Calculated properties

WO3 (tungsten trioxide) (P21/c), Se(O), site 4e (2 × W, mean bond length 1.97 Å) | r2SCAN with HSE06 band edges (remark: a lower state may be missing; not converged with the cell's size; the host's gap is unsure) | transition level ε(+2/0) measured from the VBM: 2.40 eV | transition level ε(+2/0) measured down from the CBM: 0.71 eV
NH2 on (2×2)-reconstructed InP(100) with one H per surface P dimer, molecular adsorption, coverage 0.72 nm⁻² | r2SCAN+rVV10 (remark: a self-trapped state could be lower; the gap nearly closes, so it's sensitive to the cell and method; at best metastable, as a reacted form is lower in r2SCAN+rVV10) | energy cost of deforming the surface to its adsorbed geometry: 0.44 eV | ΔE_def of the adsorbate: 0.05 eV | adsorbate-surface interaction energy relative to the deformed fragments: -1.96 eV | ΔEc,nl on adsorption (nonlocal dispersion term): -0.10 eV | change in vibrational zero-point energy (ZPE) due to adsorption: 0.19 eV | highest normal-mode wavenumber of the adsorbate in the harmonic approximation: 3598 cm-1
clean monoclinic HfO2(-111) surface, I atom (bonded to Hf, and to Hf of the surface; I-Hf 2.93 Å, I-surface Hf 3.18 Å) of intact adsorbed HfI4, adsorbed at a surface density of 0.76 × 10¹⁴ per cm² | r2SCAN on r2SCAN+rVV10 geometries | Bader charge on I in the ground state: -0.60 e | final-state partial charge on I from Bader analysis, including the charge of the core hole: 0.08 e | ΔN_Bader of the adsorbate (core-hole state minus ground state, overestimates charge transfer): 0.22
first intermediate in the aqueous cleavage of the Ge-Ge bond of GeH2-Ge on an edge of a ten-atom cage cut from germanium and capped with H, as on a (100) face (a cluster model of germanium) by F⁻, 3 further explicit waters, etchant at 1 mol/L, direct path with no adduct; at this point: with the bond broken and a new group on the center | B3LYP-D4/C-PCM | Ge–Ge(leaving group) distance: 4.614 angstrom | interatomic distance between Ge and F in the new bond: 1.851 angstrom | ∠(new bond, bond to LG): 129 deg
amorphous indium gallium oxide with an atomic In:Ga ratio of 2:1, O atom (neighbours Ga at 1.97 Å (which has 6 O), In at 2.06 Å (5 O), In at 2.22 Å (6 O), Ga at 2.30 Å (5 O); 2.05 Å from the defect) at an O vacancy (charge +2; the missing O was bonded to 2 In and 1 Ga; nearest metals In at 2.2 Å, In at 2.2 Å, Ga at 2.9 Å, In at 3.1 Å and Ga at 3.2 Å), 1 eV line broadening, absolute energy scale set by the measured peak of ZnO | r2SCAN with a full core hole (remark: such values missed their lab check; a learned potential made the glass) | oxygen K-edge XAS onset (0.25 Mb cross-section threshold): 531.32 eV | centroid energy of the O K-edge absorption spectrum between 528 and 548 eV: 538.57 eV | O K-edge NEXAFS peak position (1st of 3): 534.5 eV | O K-edge NEXAFS peak energy (2nd peak out of 3): 538.5 eV | energy of the 3rd of 3 peaks in the O K-edge XAS spectrum: 541.7 eV
In2O3 with an amorphous structure, O atom (bonded to 3 In; 2.78 Å from the defect) at interstitial H (charge -1; as a hydroxyl; nearest metals In at 2.6 Å, In at 2.7 Å, In at 2.7 Å, In at 2.9 Å and In at 2.9 Å) | r²SCAN (remark: such values missed their lab check; a learned potential made the glass; metals trap two of the electrons, and in HSE06 such forms are almost never as stable as charge +1; includes a lasting rearrangement of the glass) | C_Q(¹⁷O): 2.34 MHz | quadrupolar asymmetry parameter ηQ: 0.61
GaN(0001), with three Cl for every four top Ga atoms, reaction Ga* + Cl* + H2O(g) → Ga(OH)* + HCl(g) at a top Ga atom (originally bonded to 3 N and 2 Cl), 1.05 nm² cell | RPBE//r2SCAN+rVV10 (remark: not checked against measurements; the polar slab has an unscreened field) | reaction energy of the ligand's uptake: 0.04 eV
thermal ALD of CuAl on Al/Cu-terminated η2-CuAl(001) (axes b < c < a) from Cu(acac)2, then Al(CH3CH(CH2)CH3)3, doses: 10 Pa for 2 s then 100 Pa for 10 s, with 5 s purges, acac: acetylacetonate | a mean-field microkinetic model on rev-vdW-DF2 (worse than guessing on published processes) (remark: this model missed its lab check; growth from the precursor alone may be false; the precursor already loosens a ligand as it lands; the model has no sink for the precursor's carbon, so any that stays limits growth; saturation is unsure, as dense layers rebuild the surface; no growth of CuAl, with solid C favoured; that may be false, as this functional puts deposition too far uphill; the co-reactant alone keeps depositing its own metal) | net Al deposition per ALD cycle at 300 °C: 0.00 atoms/nm² | net Cu deposition per ALD cycle at 300 °C: 0.00 atoms/nm² | net Al deposition per ALD cycle at 400 °C: 0.00 atoms/nm² | net Cu deposition per ALD cycle at 400 °C: 0.00 atoms/nm²